Simulation summary

Crystal	Space group	System	Method	Remark	Result
cubic Sn13Co4La3	Pm-3n, cubic	indium substitutional on tin (InSn) (12-fold site), 1 of 26 replaced	PBE	doubtful	density of states within about 0.4 eV of the Fermi energy 0.405 states/eV per atom
monoclinic TaScLiS4	P2/m, monoclinic	chlorine substitutional on sulfur (ClS) (5-fold site), 25% Cl doping	PBEsol	-	density of states within about 0.4 eV of the Fermi energy 0.380 states/eV per atom
tetragonal W2Nb	I4/mmm, tetragonal	-	PBE	-	density of states within about 0.4 eV of the Fermi energy 0.437 states/eV per atom
hP12-WB2	-	tantalum substitutional on tungsten (TaW), 8.33% Ta doping	PBEsol	doubtful: the average over energy may be far from the value at the Fermi level itself, and can even change the other way	density of states within about 0.4 eV of the Fermi energy 0.281 states/eV per atom
orthorhombic Ti2ZrHfN4	Cmmm, orthorhombic	lead substitutional on hafnium (PbHf), 1 of 4 replaced	LDA	-	density of states within about 0.4 eV of the Fermi energy 0.409 states/eV per atom
rhombohedral In2NAs	R3m, rhombohedral	-	LDA	-	density of states within about 0.4 eV of the Fermi energy 0.186 states/eV per atom
hexagonal RuW	P-6m2, hexagonal	-	PBEsol	-	density of states within about 0.4 eV of the Fermi energy 0.851 states/eV per atom
MoAl12	Im-3	-	RPBE	-	density of states within about 0.4 eV of the Fermi energy 0.335 states/eV per atom
tetragonal ordered Zr0.2Ti0.8N	I4/m, tetragonal	vanadium substitutional on titanium, 1 of 16 replaced	r2SCAN	-	density of states within about 0.4 eV of the Fermi energy 0.420 states/eV per atom
trigonal Al10WNb	P312, trigonal	neutral aluminum monovacancy (VAl) (site 4 of 5), simulation box of 36 atoms	PBE	doubtful: the average over energy may be far from the value at the Fermi level itself, and can even change the other way	density of states within about 0.4 eV of the Fermi energy 0.436 states/eV per atom
MnZn	Pm-3m	Ni substituting for Mn, 25% Ni	r2SCAN	-	density of states within about 0.4 eV of the Fermi energy 0.508 states/eV per atom; spin polarization near the Fermi level -26.44 %; net μ_spin per cell 10.29 Bohr magnetons; largest single-site spin moment (m_max) 3.546 Bohr magnetons
orthorhombic NbTiGe2	Cmmm, orthorhombic	tantalum substitutional on titanium (TaTi), 25% Ta doping	revTPSS	-	density of states within about 0.4 eV of the Fermi energy 0.523 states/eV per atom
rhombohedral ordered Zr0.5Ti0.5N	R-3m, rhombohedral	neutral nitrogen monovacancy (VN) (next to 6 Zr), simulation box of 32 atoms	PBEsol	-	density of states within about 0.4 eV of the Fermi energy 0.372 states/eV per atom
WTaS3Se	P3m1	-	r2SCAN+rVV10	-	density of states within about 0.4 eV of the Fermi energy 0.339 states/eV per atom
Al3In2ScS3Te6	-	2D sheet	rSCAN	-	density of states within about 0.4 eV of the Fermi energy 0.240 states/eV per atom
rhombohedral NiTiSi4	R-3m, rhombohedral	neutral antisite titanium on the silicon sublattice (TiSi) (7-fold site), simulation box of 24 atoms	LAK	-	density of states within about 0.4 eV of the Fermi energy 0.486 states/eV per atom